{"compound": "La6RhGe2S14(001) slab", "space_group": "P1", "system": "S-terminated, with S and La beneath", "method": "r2SCAN", "mean surface energy [J/m²]": 0.58, "mean tensile surface stress averaged over directions [N/m]": 1.2}
{"compound": "calcium nickel zinc phosphide (Ca2Ni4ZnP3)", "space_group": "P-4m2", "system": "(001)-oriented surface, Ca-terminated, with P beneath and, on the other side, Ni-terminated, with ZnP beneath", "method": "r2SCAN", "mean surface energy [J/m²]": 1.51, "mean tensile surface stress averaged over directions [N/m]": 0.7}
{"compound": "Ba-In compound BaIn4", "space_group": "I4/mmm", "system": "(001)-oriented surface, Ba-terminated, with In beneath and, on the other side, In-terminated, with 2 In beneath", "method": "r2SCAN", "mean surface energy [J/m²]": 0.73, "mean tensile surface stress averaged over directions [N/m]": 0.2}
{"compound": "Zr5Sb3", "space_group": "Pnma", "system": "(001) surface, ending in half a plane of Sb over Zr and, on the other side, ending in half a plane of Sb over Sb", "method": "r2SCAN", "mean surface energy [J/m²]": 1.50, "mean tensile surface stress averaged over directions [N/m]": 1.2}
{"compound": "EuAg5", "space_group": "P6/mmm", "system": "(10-11) surface, ending in EuAg2 over Ag and, on the other side, ending in Ag over Ag and Ag", "method": "r2SCAN", "mean surface energy [J/m²]": 0.92, "mean tensile surface stress averaged over directions [N/m]": 0.7}
{"compound": "titanium cobalt silicide (Ti6Co16Si7)", "space_group": "Fm-3m", "system": "(111)-oriented surface, Co-terminated, with 3 Si, Co, 3 Co, 3 Ti, 3 Co and CoSi4 beneath and, on the other side, terminated by 3 Co, with 3 Ti, 3 Co and Co beneath", "method": "r2SCAN", "mean surface energy [J/m²]": 2.36, "mean tensile surface stress averaged over directions [N/m]": 1.3}
{"compound": "C15b YMgNi4(311) slab", "system": "terminated by half a layer of Ni, with Y beneath and, on the other side, terminated by half a layer of Ni, with Mg beneath", "method": "r2SCAN", "mean surface energy [J/m²]": 1.82, "mean tensile surface stress averaged over directions [N/m]": 1.7}
{"compound": "yttrium cobalt boride (Y3Co11B4)", "space_group": "P6/mmm", "system": "(10-10)-oriented surface, CoB2-terminated, with 6 Co beneath and, on the other side, Y3Co3-terminated, with CoB2 beneath", "method": "r2SCAN", "mean surface energy [J/m²]": 2.31, "mean tensile surface stress averaged over directions [N/m]": 1.9}
{"compound": "Zr3SiO8", "space_group": "I-42m", "system": "(112) surface, ending in 3 O over O and Zr3Si and, on the other side, ending in O over O and 2 O", "method": "r2SCAN", "mean surface energy [J/m²]": 1.39, "filled surface states above valence top [eV]": 1.03, "empty surface states below conduction bottom [eV]": 0.29, "mean tensile surface stress averaged over directions [N/m]": 2.4}
{"compound": "Ca-Pd-In compound CaPdIn4", "space_group": "Cmcm", "system": "(010)-oriented surface, terminated by 2 In, with In beneath and, on the other side, In-terminated, with Ca beneath", "method": "r2SCAN", "mean surface energy [J/m²]": 0.83, "mean tensile surface stress averaged over directions [N/m]": 0.6}
{"compound": "calcium molybdenum oxide (Ca6MoO8)", "space_group": "I4/mmm", "system": "(001)-oriented surface, O-terminated, with Ca4O2 beneath and, on the other side, Ca2MoO4-terminated, with O beneath", "method": "r2SCAN+U", "mean surface energy [J/m²]": 0.81, "filled surface states above valence top [eV]": 0.22, "mean tensile surface stress averaged over directions [N/m]": 1.4}
{"compound": "Be2SnGeP4(101) slab", "space_group": "I-4", "system": "terminated by half a layer of P, with Be beneath", "method": "r2SCAN", "mean surface energy [J/m²]": 1.17, "empty surface states below conduction bottom [eV]": 0.25, "mean tensile surface stress averaged over directions [N/m]": 2.1}
{"compound": "MgBeSn2As4", "space_group": "I-4", "system": "(001) surface, ending in half a plane of As over BeSn and, on the other side, ending in half a plane of As over MgSn", "method": "r2SCAN+rVV10", "mean surface energy [J/m²]": 0.93, "filled surface states above valence top [eV]": 0.11, "empty surface states below conduction bottom [eV]": 0.27, "mean tensile surface stress averaged over directions [N/m]": 0.9}
{"compound": "Tb-Cu-Al compound TbCu4Al8", "space_group": "I4/mmm", "system": "(101)-oriented surface, Al-terminated, with Cu2Al2 beneath and, on the other side, Al-terminated, with TbCu2Al2 beneath", "method": "r2SCAN", "mean surface energy [J/m²]": 1.25, "mean tensile surface stress averaged over directions [N/m]": 1.8}
{"compound": "TlPbI3", "space_group": "Cmcm", "system": "(001) surface, ending in TlI over I and, on the other side, ending in I over Pb", "method": "r2SCAN+rVV10", "mean surface energy [J/m²]": 0.22, "mean tensile surface stress averaged over directions [N/m]": -0.1}
{"compound": "lanthanum iridium arsenide (LaIrAs)", "space_group": "I41md", "system": "(001)-oriented surface, La-terminated, with As beneath and, on the other side, Ir-terminated, with As beneath", "method": "r2SCAN", "mean surface energy [J/m²]": 1.47, "mean tensile surface stress averaged over directions [N/m]": -0.6}